When a free-standing (101) film of 4 cation layers cut from polar orthorhombic (Pca21) HfO2 (polar axis c, 1×2 cell, with 1 × (O²⁻ added on the positive face and O²⁻ taken off on the negative face) per 73 Å² cell) is calculated with r2SCAN+rVV10 (remark: not checked against measurements; it may have no barrier to the lower form; only metastable), the specific surface energy (mean of both faces) is 2.12 J/m², the E_rel (reference: bulk monoclinic P21/c) is 1248.2 meV per cation, the energy change relative to the bare film per pair of surface charges added (negative = favorable) is -0.686 eV, the relative energy (vs. this slab's lowest-energy structure found) is 15 meV per cation, the electron potential energy in vacuum outside the positive polar surface minus that outside the negative one is -0.02 eV and the ionization energy shift with respect to the bare film (referenced to the bulk band edge, average of both faces) is 0.54 eV.
We ran one-shot HSE06 on r2SCAN+rVV10 orbitals and geometries on an unsupported (010) nanosheet comprising 6 cationic layers of antipolar Pbca-ZrO2 (indices referred to a 10.1 × 5.3 × 5.1 Å cell, in-plane lattice parameters optimized, as-cut areas used, clean surfaces) (remark: not checked against measurements) and found that its specific surface energy (mean of both faces) is 1.51 J/m², its E_rel (reference: bulk monoclinic P21/c) is 456.6 meV per cation and its relative energy of the parent bulk polymorph, referenced to bulk monoclinic P21/c is 54.5 meV per cation.
We ran one-shot HSE06 on r2SCAN+rVV10 orbitals and geometries on the 6-cation-layer brookite TiO2(100) slab in vacuum (indexing cell 9.2 × 5.4 × 5.1 Å, biaxial strain: +2%, adsorbates: none) (remark: not checked against measurements) and found that its specific surface energy (mean of both faces, relative to the equally strained crystal) is 0.80 J/m².
We ran one-shot HSE06 on r2SCAN+rVV10 orbitals and geometries on a free-standing (110) film of 12 cation layers cut from zinc blende (F-43m) AlN (indices defined for lattice constants 4.4, 4.4, 4.4 Å, nothing adsorbed) (remark: not checked against measurements) and found that its specific surface energy (mean of both faces) is 2.46 J/m², its excess energy over wurtzite bulk (P63mc) is 395.8 meV per cation and its energy of the crystal that it was cut from relative to the bulk wurtzite (P63mc) phase is 51.4 meV per cation.
We ran PBEsol on r2SCAN+rVV10 geometries on a free-standing (100) slab of tetragonal (P42/nmc) Hf0.5Zr0.5O2 with 8 cation layers (orientation referred to a 3.6 Å × 3.6 Å × 5.2 Å cell, cation planes alternately Hf and Zr, 1 surface O per 37 Å² on each face replaced with 2 F apiece) (remark: not checked against measurements; it may have no barrier to the lower form; only metastable) and found that its specific surface energy (mean of both faces, relative to the crystal and free HF and H2O at 0 K) is 0.28 J/m², its formation energy relative to bulk monoclinic P21/c and gas-phase HF and H2O at 0 K is 188.0 meV per cation and its vacuum-level difference ΔE_vac between the two sides (absolute value) is 0.00 eV.
We ran LDA on r2SCAN+rVV10 geometries on an unsupported (0001) slab of corundum-type α-Al2O3 (space group R-3c) containing 8 cation layers (indexed with a = 4.8 Å, b = 4.8 Å, c = 13.0 Å, 1 × (O → 2 Cl) per 20 Å² surface cell on each side) (remark: not checked against measurements) and found that its specific surface energy (mean of both faces, relative to the crystal and free HCl and H2O at 0 K) is 1.52 J/m², its energy relative to the bulk α (corundum, R-3c) phase and free HCl and H2O at 0 K is 231.4 meV per cation, its energy of the exchange reaction between the bare film and HCl, evolving H2O, per O replaced by 2 Cl (negative if exothermic) is -0.619 eV and its vacuum-level difference ΔE_vac between the two sides (absolute value) is 0.00 eV.
We ran optB88-vdW//rev-vdW-DF2 on the (001) surface of PtSi (Pnma) (outer planes as cut: Si/Si/Pt/Pt at depths of 0.0/1.0/1.7/2.3 Å, axes: 5.7 × 3.6 × 6.0 Å) (remark: not checked against measurements) and found that its specific surface energy (at mid-range chemical potentials) is 1.85 J/m².